First-principles data

Crystal	Symmetry	Method	Remark	CBM effective mass [m0]
Li<sub>2</sub>GaBSe<sub>4</sub>	I-4	r²SCAN	-	0.45
Ba2P2O7	C2/m	r²SCAN	-	0.55
HfTi2SiC4	P3m1	r²SCAN	-	0.67
ZnAlGaSe<sub>2</sub>STe	P1	optB88-vdW	-	0.18
Ba<sub>3</sub>HfSn<sub>2</sub>O<sub>9</sub>	P-3m1	mBEEF	-	0.31
Ba<sub>2</sub>Al<sub>2</sub>Se<sub>5</sub>	P-3m1	rVV10	-	0.24
Y<sub>2</sub>AlInCl<sub>8</sub>	P-1	r2SCAN+rVV10	doubtful	0.96
Rb2LuInI6	Fm-3m	HLE16	-	0.54
LiTaO<sub>2</sub>	P6<sub>3</sub>/mmc	mTASK	-	1.45
Mg<sub>2</sub>LaZnP<sub>3</sub>	P6<sub>3</sub>/mmc	r²SCAN	-	0.46
AgBiF4	P4/mmm	TASK	-	0.55
CsLiTeCl<sub>6</sub>	P312	r2SCAN+D4	-	1.97
Ga<sub>2</sub>BNP<sub>2</sub>	Cm	vdW-DF2	-	0.37
Zn<sub>4</sub>Pb<sub>2</sub>Se<sub>4</sub>TeS	Cm	rMS-RPBEl	doubtful	0.47
GaAl<sub>2</sub>As<sub>3</sub>	C222	vdW-DF3-opt2	-	0.08
GaPSiSe	P3m1	LDA	-	0.29
Zn<sub>5</sub>HgO<sub>6</sub>	C2/m	r²SCAN	doubtful: the gap is so narrow that the bands may be inverted	0.17
Pb<sub>2</sub>HgSn<sub>2</sub>S<sub>5</sub>	R-3m	r²SCAN	-	0.26
HgGa<sub>2</sub>PbBr<sub>4</sub>	C2/m	r²SCAN	-	0.36
Pb2Cd2SeSTe2	Pm, #6	N12	doubtful: the gap is so narrow that the bands may be inverted	0.19
CdZn<sub>3</sub>Se<sub>3</sub>Te	R3m	PBEsol	-	0.08
NaLi<sub>3</sub>Zn<sub>2</sub>Ge<sub>2</sub>Se<sub>8</sub>	P1	PBEsol	doubtful	0.29
LaY<sub>3</sub>In<sub>4</sub>O<sub>12</sub>	Pm	HSE06	-	0.39
CdHg<sub>4</sub>Zn<sub>3</sub>Te<sub>8</sub>	P3m1	r²SCAN	doubtful: the gap is so narrow that the bands may be inverted	0.03
RbAuF<sub>6</sub>	R-3	r2SCAN+D3(BJ)-ATM	doubtful	4.95
Cs<sub>3</sub>RbTe<sub>2</sub>	P-4m2	r2SCAN+D3(BJ)	-	0.33
Ba<sub>2</sub>Ag<sub>2</sub>Cd<sub>2</sub>S<sub>5</sub>	C2/m	HISS	-	0.26
MgSbAs	Pna2<sub>1</sub>	WC	-	0.41
LiTiPtAl	F-43m	r²SCAN	-	0.72
Mg4ZnS5	R3m	r²SCAN	-	0.27
lithium thioindate	P3m1	r²SCAN	-	0.60
CsInH<sub>4</sub>	F-43m	PBEsol	-	0.60